{"compound": "TiIr6Rh", "space_group": "No. 225", "system": "point defect Au_Rh, 1-in-4 replacement", "method": "PBEsol", "density of states within about 0.4 eV of the Fermi level [states/eV per atom]": 0.866}
{"compound": "Sc6CrTe2", "space_group": "No. 189", "system": "point defect Se_Te, 1-in-6 replacement", "method": "r2SCAN+SOC", "density of states within about 0.4 eV of the Fermi level [states/eV per atom]": 0.730}
{"compound": "Sc4AsSe3", "space_group": "No. 139", "system": "point defect Sb_As, 1-in-4 replacement", "method": "HSE12", "density of states within about 0.4 eV of the Fermi level [states/eV per atom]": 0.346}
{"compound": "ordered Mn3Al0.25Ga0.75", "space_group": "No. 229", "method": "PBEsol", "density of states within about 0.4 eV of the Fermi level [states/eV per atom]": 1.361, "spin polarisation near the Fermi level [%]": 42.21, "largest spin moment on one atom [μB]": 1.461, "magnetocrystalline anisotropy (positive for an easy axis) [meV/atom]": 0.000, "magnetocrystalline anisotropy per volume (positive for an easy axis) [MJ/m³]": 0.000, "orbital moment of the most magnetic element [μB]": 0.008}
{"compound": "Mo3Si4", "space_group": "No. 139", "system": "point defect Si_Mo^× (14-fold site), cell size N_atoms = 35", "method": "r2SCAN+SOC", "density of states within about 0.4 eV of the Fermi level [states/eV per atom]": 0.250}
{"compound": "W6PtAl", "space_group": "Pm-3", "method": "HSE06", "density of states within about 0.4 eV of the Fermi level [states/eV per atom]": 0.294}
{"compound": "Mo2Mn3Co", "space_group": "No. 166", "method": "AM05", "density of states within about 0.4 eV of the Fermi level [states/eV per atom]": 1.175}
{"compound": "Fe5Co3Pt8", "space_group": "No. 6", "system": "point defect Ga_Fe (site 3 of 5), 1-in-10 replacement", "method": "PBEsol", "density of states within about 0.4 eV of the Fermi level [states/eV per atom]": 0.861, "spin polarisation near the Fermi level [%]": -46.29, "net spin moment of the cell [μB]": 43.08, "largest spin moment on one atom [μB]": 3.033}
{"compound": "Ta2MoAlN2", "space_group": "No. 11", "system": "point defect Al_Ta^× (site 2 of 2), cell size N_atoms = 24", "method": "PBEsol", "density of states within about 0.4 eV of the Fermi level [states/eV per atom]": 0.268}
{"compound": "CrB-type tantalum monoboride", "system": "point defect Cd_Ta, 1-in-14 replacement", "method": "LAK", "density of states within about 0.4 eV of the Fermi level [states/eV per atom]": 0.214}
{"compound": "Y7LuAsP3Te4", "space_group": "No. 12", "system": "two solute atoms far from each other", "method": "r2SCAN+SOC", "density of states within about 0.4 eV of the Fermi level [states/eV per atom]": 0.344}
{"compound": "Hf2Ti2Cr3N7", "space_group": "No. 160", "system": "point defect C_N (site 6 of 7), with 4.76% carbon", "method": "r2SCAN+rVV10", "remark": "doubtful", "density of states within about 0.4 eV of the Fermi level [states/eV per atom]": 0.268, "spin polarisation near the Fermi level [%]": -28.60, "net spin moment of the cell [μB]": 19.8, "largest spin moment on one atom [μB]": 2.354}
{"compound": "Mg5Pd", "space_group": "No. 123", "system": "point defect Mg_Pd^×, cell size N_atoms = 24", "method": "LDA", "density of states within about 0.4 eV of the Fermi level [states/eV per atom]": 0.401}
{"compound": "TiWMo2Co12", "space_group": "P-6m2", "system": "V substituting for Mo, 1 in 6", "method": "r2SCAN+SOC", "density of states within about 0.4 eV of the Fermi level [states/eV per atom]": 0.851}
{"compound": "ordered ZrFe4Si0.5Ge1.5", "space_group": "No. 38", "method": "rMS-RPBEl", "density of states within about 0.4 eV of the Fermi level [states/eV per atom]": 0.719, "spin polarisation near the Fermi level [%]": -8.17, "largest spin moment on one atom [μB]": 1.290}
{"compound": "Nb2CuZn3", "space_group": "P63/mmc", "system": "neutral Cu vacancy, 36-atom cell", "method": "PBEsol", "density of states within about 0.4 eV of the Fermi level [states/eV per atom]": 0.864}
{"compound": "RuCu3Al4", "space_group": "No. 123", "system": "point defect In_Al, 1-in-16 replacement", "method": "r2SCAN+D3(BJ)-ATM", "density of states within about 0.4 eV of the Fermi level [states/eV per atom]": 0.326}
{"compound": "Mn3Fe4", "space_group": "R3", "system": "Ru substituting for Fe (site 2 of 2), 1 in 20", "method": "HSE06", "density of states within about 0.4 eV of the Fermi level [states/eV per atom]": 0.436, "spin polarisation near the Fermi level [%]": -41.35, "net spin moment of the cell [μB]": 113.6, "largest spin moment on one atom [μB]": 3.928}
{"compound": "Hf2Sb", "space_group": "No. 69", "method": "r2SCAN", "density of states within about 0.4 eV of the Fermi level [states/eV per atom]": 0.593}
{"compound": "Zn3BN3", "space_group": "No. 123", "method": "HSE06", "density of states within about 0.4 eV of the Fermi level [states/eV per atom]": 0.023}
{"compound": "Hf2BN", "space_group": "P21/m", "method": "AM05", "density of states within about 0.4 eV of the Fermi level [states/eV per atom]": 0.270}
{"compound": "ScRhNi4", "space_group": "F-43m", "method": "HSE06", "remark": "doubtful: the cells may be in different spin or electronic states, so their differences needn't come from the stated change", "density of states within about 0.4 eV of the Fermi level [states/eV per atom]": 0.634, "spin polarisation near the Fermi level [%]": -60.94, "largest spin moment on one atom [μB]": 0.782}
{"compound": "Mg5NbO6", "space_group": "No. 12", "method": "optB86b-vdW", "density of states within about 0.4 eV of the Fermi level [states/eV per atom]": 0.570}
{"compound": "Pt2Pd4B", "space_group": "No. 70", "system": "point defect V_B^×, cell size N_atoms = 28", "method": "r2SCAN", "density of states within about 0.4 eV of the Fermi level [states/eV per atom]": 1.099}
{"compound": "Ca2AlO4", "space_group": "I4/mmm", "system": "Zn substituting for Al, 1 in 5", "method": "r2SCAN", "density of states within about 0.4 eV of the Fermi level [states/eV per atom]": 0.552}
{"compound": "MgHf2Zr", "space_group": "No. 99", "method": "optB86b-vdW", "density of states within about 0.4 eV of the Fermi level [states/eV per atom]": 0.918}
{"compound": "Mo5RuAl2", "space_group": "No. 115", "method": "HSE06", "density of states within about 0.4 eV of the Fermi level [states/eV per atom]": 0.432}
{"compound": "Mg5AgZn2", "space_group": "Fmmm", "system": "Cu substituting for Zn, 1 in 8", "method": "HSE06", "density of states within about 0.4 eV of the Fermi level [states/eV per atom]": 0.267}
{"compound": "Sr2Rh5Zn5", "space_group": "No. 47", "system": "point defect Ca_Sr (next to 12 Rh and 6 Zn), 1-in-4 replacement", "method": "AM05", "density of states within about 0.4 eV of the Fermi level [states/eV per atom]": 0.630}
{"compound": "La2BiTe", "space_group": "No. 166", "system": "point defect Br_Te, 1-in-7 replacement", "method": "rev-vdW-DF2", "density of states within about 0.4 eV of the Fermi level [states/eV per atom]": 0.570}
{"compound": "Sc2Mn2CSi2", "space_group": "I4/mmm", "method": "HSE06", "density of states within about 0.4 eV of the Fermi level [states/eV per atom]": 0.423, "spin polarisation near the Fermi level [%]": 31.06, "largest spin moment on one atom [μB]": 1.715}
{"compound": "Ta11TiAl3C9", "space_group": "No. 8", "system": "two solute atoms far from each other", "method": "r2SCAN+SOC", "density of states within about 0.4 eV of the Fermi level [states/eV per atom]": 0.278}